First-principles data

rev-vdW-DF2 gives SiCl$_4$ adsorbate on RhSi(011) in the MnP structure type (axis setting b < a < c), Si-terminated and precovered with 12.6 Si atoms per nm² (supercell area of 1.58 nm²) (remark: this method missed its lab check on clean surfaces; the search may have missed a lower arrangement of the layer) an adsorption energy (negative if bound) of -0.45 eV and a change in adsorption energy from the clean surface (positive if weaker) of -0.01 eV.
DFT (r2SCAN) predicts that Al on C's site in 4H-SiC (P63mc) (on the quasi-cubic site of C, net spin 2 μB at charge +3 and 1 μB at charge +2) (remark: the spin is unsure; the same atoms are lower as another defect; such values missed their lab check) has an emission width at 0 K (electron capture at charge +3) of 0.38 eV.
ωB97X-D3(BJ) gives gas-phase ligand exchange between InF$_3$ and BBr$_3$ to form InBrF$_2$ and BBr$_2$F a reaction entropy at 298 K and 1 bar of 15.4 J/(mol K) and a zero-point contribution to the reaction enthalpy of 2.9 kJ/mol.
CCSD(T)//ωB97X-D3(BJ) predicts that the gas-phase dissociative ionization e⁻ + InCpMe2 → InMe2 + Cp⁺ + 2 e⁻ (remark: not checked against measurements) has a thermochemical threshold energy at 0 K of 11.06 eV.
r2SCAN+rVV10 gives the reaction Zn(CH3)2(g) → ZnCH3* + CH3* (dissociative adsorption; ZnCH3 goes to the As atom and CH3 to the Ga atom) at two top atoms that face each other across a trough (bare Ga and bare As) on clean GaAs (110) facet (1.35 nm² supercell) (remark: this method missed its lab check on barriers) an activation barrier (from the adsorbed state) of 0.04 eV, a transition-state energy (relative to the separated reactants) of -0.68 eV, a reverse barrier of 0.25 eV and an overall barrier (largest rise from any state to a later one) of 0.04 eV.
PBEsol ΔSCF on r2SCAN+rVV10 geometries gives a surface Si atom (bonded to 4 N, and to O of the adsorbate; 1.6 Å below the adsorbate-free surface's top heavy atom) beside intact adsorbed EtOH on a-Si$_3$N$_4$ with 4.3 F/nm² and 4.3 NH/nm² (at a coverage of 0.86/nm²) (remark: its lab check passed, but had no case like this; one small patch, and a learned potential made the glass; the surface is metastable, as it has a lower form) a core-level Si 2p3/2 binding energy (from the vacuum level of the adsorbate-free surface, calibrated to one measured line) of 106.97 eV and a core-level Si 2p3/2 binding-energy shift (relative to the substrate's own line) of 0.11 eV.
transition-state theory with Eckart tunneling on ωB97M-V//ωB97X-D3(BJ) predicts that the gas-phase conversion of AlH(CH$_3$)$_2$ to AlH(CH$_3$S)(CH$_3$) via protonolysis by CH$_3$SH with release of CH$_4$ (remark: this method missed its lab check on rates) has a log10 of the reaction probability per collision (100 °C, high-pressure limit) of -8.0, a log10 of the reaction probability per collision (200 °C, high-pressure limit) of -7.5, a log10 of the reaction probability per collision (300 °C, high-pressure limit) of -7.1 and a log10 of the reaction probability per collision (400 °C, high-pressure limit) of -6.8.
DFT (r2SCAN) predicts that an SnS-type monolayer of Ge2STe (Ge and S above, Ge and Te below) (uniform polarization reversal at fixed lattice) (remark: not checked against measurements; the gap closes away from the polar form, so it's sensitive to the k-mesh) has a switching barrier of 560.96 meV per 4-atom cell.
optB88-vdW//rev-vdW-DF2 gives iodine transfer from cyclo[C(CH$_3$)(SiI)CHCHCHCH]* to the Si-terminated ZrSi$_2$(021) surface (axes c < a < b), giving cyclo[C(CH$_3$)(Si)CHCHCHCH]* + I* (remark: not checked against measurements) a reaction energy (each species adsorbed separately) of -0.99 eV.
ωB97M-V/SMD//B3LYP-D4 predicts that the second transition state for cleavage of the Si–N bond in the SiCN cluster model Si(CH$_2$SiH$_3$)(OH)$_2$-NHSiH$_3$ by H$_2$PO$_4$⁻ in water (3 further explicit waters, etchant at 1 mol/L, associative path; at this point: Si-N breaks) has a Si-N Wiberg bond order (bond to the leaving group) of 0.16, an intrinsic atomic orbital charge on the central Si of 1.78 e and an intrinsic atomic orbital charge on the leaving N of -0.98 e.
DFT (r2SCAN) predicts that the complex formed by a Si dopant on a Hf site and a W dopant on a Hf site in monoclinic HfO$_2$ (P2$_1$/c) (spin state with total moment 1 μB for defect charge -1 and 2 μB for defect charge -2, metastable form of the defect at charge -2) (remark: may be a broken-symmetry spin state; such energies were too low in their lab check) has a vertical photoionization energy (electron release from charge -2) of 1.26 eV.
rev-vdW-DF2//r2SCAN+rVV10 gives the reaction Co* + Cl* + H2O(g) → Co(OH)* + HCl(g) at a top Co atom (originally bonded to 5 Cl) on CoCl2(10-14) (1.49 nm² cell) (remark: not checked against measurements) a reaction energy of the ligand's uptake of 0.43 eV.
rev-vdW-DF2 predicts that subsurface interstitial F under the Sc-terminated ScSi(010) surface (axes c < a < b, the most weakly bound atom of an adsorbed layer of 10.3 F atoms/nm² (6 per cell), with the others left on the surface, most stable site 2.15 to 4.3 Å deep) has a largest displacement of a host atom (in the cell, from all its F atoms together) of 1.11 Å and a strain energy of the host lattice (in the cell, from all its F atoms together) of 4.73 eV.
HSE06 ΔSCF on r2SCAN geometries predicts that an O atom (neighbours Ga at 1.85 Å (which has 4 O), Ga at 1.92 Å (5 O), Ga at 1.95 Å (4 O); 3.72 Å from the defect) at interstitial H (charge -1; as H on metal; nearest metals In at 1.9 Å, Ga at 1.9 Å, Zn at 2.6 Å, Ga at 2.8 Å and Zn at 3.1 Å) in non-crystalline In–Ga–Zn oxide with [In]:[Ga]:[Zn] = 1:4:1 (remark: not checked against measurements; a learned potential made the glass; usually not the lowest form at this charge; includes a lasting rearrangement of the glass; without the cell's charged background, about 0.2 eV higher per unit of positive charge) has a core-level O 1s binding-energy shift (relative to its element's mean in the defect-free film) of -0.14 eV.
HISS predicts that hydrogen interstitial near the heterointerface of an amorphous Al$_2$O$_3$ film on amorphous SiO$_2$ (within amorphous Al$_2$O$_3$, 2.6 Å off interface 1, attached to 1 O in charge state q = +1, to 2 Al in charge state q = -1, electron chemical potential at the VBM of a-Al$_2$O$_3$, H$_2$ molecules as reference) (remark: one site in one model; includes a wider rearrangement of the stack; the H stays a proton, with its electrons on the stack's own atoms; not checked against measurements) has a formation energy (charge 0) of 1.81 eV.
HSE06 on r2SCAN geometries gives an In atom (neighbours O at 2.11, 2.19, 2.19, 2.19 and 2.25 Å; H at 1.89 Å; nearest metal Ga at 3.07 Å; 1.89 Å from the defect) at an O vacancy holding one H (charge -1; as H on metal; the missing O was bonded to 2 In and 1 Ga; nearest metals In at 1.9 Å, In at 2.1 Å, Ga at 2.4 Å, Ga at 3.3 Å and Ga at 3.4 Å) in amorphous In-Ga-Zn oxide (In:Ga:Zn = 3:2:1) (remark: such values missed their lab check, which had only other elements; a learned potential made the glass; it may ionize in a larger cell; metals trap two of the electrons, and in HSE06 such forms are almost never as stable as charge +1) a quadrupole coupling C_Q of ¹¹⁵In of 156 MHz and a field-gradient asymmetry η of 0.62.